Computed values

Within DFT-r2SCAN, Sr2Pd4Sb3 (Cmce, #64) is found to have a states at the Fermi level per eV per atom of its element (Sr 4d) of 0.22, a states at the Fermi level per eV per atom of its element (Pd 4d) of 0.24, a states at the Fermi level per eV per atom of its element (Sb 5s) of 0.044 and a states at the Fermi level per eV per atom of its element (Sb 5p) of 0.43.
Ca4AlP (P2/c, #13) was studied in DFT-r2SCAN, where its states at the Fermi level per eV per atom of its element (Ca 3d) equals 0.19, its states at the Fermi level per eV per atom of its element (Al 3p) equals 0.84 and its states at the Fermi level per eV per atom of its element (P 3p) equals 0.020.
Within DFT-r2SCAN, SrNi2P (R-3m, #166) is found to have a states at the Fermi level per eV per atom of its element (Sr 4d) of 0.26, a states at the Fermi level per eV per atom of its element (Ni 3d) of 0.58 and a states at the Fermi level per eV per atom of its element (P 3p) of 0.33.
Hf5Mn4Zn (P4/mmm) was studied in DFT-r2SCAN, where its states at the Fermi level per eV per atom of its element (Hf 5d) equals 0.68, its states at the Fermi level per eV per atom of its element (Mn 3d) equals 0.87 and its states at the Fermi level per eV per atom of its element (Zn 3d) equals 0.019.
Mg2FeIrO6 (R3, #146) was studied in r²SCAN+U, where its states at the Fermi level per eV per atom of its element (Fe 3d) equals 0.010, its states at the Fermi level per eV per atom of its element (Ir 5d) equals 0.43 and its states at the Fermi level per eV per atom of its element (O 2p) equals 0.056.
Ti2V2Co (I4/mmm) was studied in DFT-r2SCAN, where its states at the Fermi level per eV per atom of its element (Ti 3d) equals 0.95, its states at the Fermi level per eV per atom of its element (V 3d) equals 1.26 and its states at the Fermi level per eV per atom of its element (Co 3d) equals 0.28.
Ca5Ge4 (C2/m, #12) was studied in DFT-r2SCAN, where its states at the Fermi level per eV per atom of its element (Ca 3d) equals 0.26, its states at the Fermi level per eV per atom of its element (Ge 4s) equals 0.019 and its states at the Fermi level per eV per atom of its element (Ge 4p) equals 0.18.
Within DFT-r2SCAN, SrLa8Ir4 (C2/m, #12) is found to have a states at the Fermi level per eV per atom of its element (Sr 4d) of 0.87, a states at the Fermi level per eV per atom of its element (La 5d) of 0.81, a states at the Fermi level per eV per atom of its element (La 4f) of 0.071 and a states at the Fermi level per eV per atom of its element (Ir 5d) of 0.10.